With RPBE on rescaled r²SCAN geometries, we obtain for the bound I–vacancy pair, with the vacancy on the Si site, in cubic RuSi (ruthenium monosilicide) (Pm-3m) (I neighbouring 8 Ru and 6 Si, vacancy creation included, I from HI precursor giving off H2, Si removed to its elemental phase) (remark: not checked against measurements) a solution energy (without zero-point energy) of 6.16 eV and a solution energy (with zero-point energy from r2SCAN) of 6.19 eV.
With r2SCAN, we obtain for Ca on W's site in W (Pm-3n) (the lowest of the inequivalent sites) (remark: not checked against measurements) a solution energy (against bulk Ca) of 3.95 eV.
Calculations on one additional Co atom in an amorphous SiOₓ network with x = 1.5 (q = +1, EF = Eg/2 above the VBM, average of the lowest-energy sites of all cells) with r2SCAN (remark: not checked against measurements; the glass is a bond-switching model) yield a solution energy (against bulk Co) of 2.69 eV and a solution energy (against a free Co atom) of -1.94 eV.
With PBEsol on r²SCAN geometries, we obtain for zirconium-site sodium (NaZr) in hexagonal ZrB2 (zirconium boride) (P6/mmm) (remark: not checked against measurements; may not be converged with the cell's size) a solution energy (against bulk Na and bulk Zr) of 4.60 eV.
With RPBE on rescaled r²SCAN geometries, we obtain for the bound Br–vacancy pair, with the vacancy on the N site, in cubic ZrN (zirconium(III) nitride) (Fm-3m) (Br neighbouring 6 Zr and 12 N, vacancy creation included, Br from HBr precursor giving off H2, N removed to its elemental phase) (remark: not checked against measurements) a solution energy (without zero-point energy) of 6.50 eV and a solution energy (with zero-point energy from r2SCAN) of 6.52 eV.
Calculations on the bound P–vacancy pair, with the vacancy on the W site, in hexagonal WC (tungsten monocarbide) (P-6m2) (P adjacent to 3 C and 1 W, including the cost of creating the W vacancy, relative to gas-phase P2 and pure tungsten) with r2SCAN (remark: not checked against measurements) yield a solution energy (without zero-point energy) of 4.73 eV and a solution energy (with zero-point energy) of 4.76 eV.
With optB86b-vdW on r²SCAN geometries, we obtain for Al on Zr's site in ZrSi2 (Cmcm) (remark: not checked against measurements) a solution energy (against bulk Al and bulk Zr) of 3.83 eV.
Calculations on one He atom in amorphous phase of TiSi2O6 (min.-energy site, 1 cell, d(center–nearest atom) = 2.98 Å in pristine glass, min. contact d(He···O) = 2.98 Å) with r²SCAN on r²SCAN+rVV10 geometries (remark: not checked against measurements; a learned potential made the glass) yield a solution energy (from the free gas, negative if bound) of 0.00 eV.